Simulation summary

cubic BAs (F-43m, no. 216), Mn substituting for B, lowest formation energy configuration for each q / DFT-HSE06 (remark: a charge isn't stable at this strain; not checked against measurements) / ε(+1/0) − E_VBM at +2% (001) biaxial strain, lowest-energy orientation: -0.252 eV / ε(+1/0) − E_VBM for the lowest-energy orientation under [110] uniaxial stress at -1% strain: -0.081 eV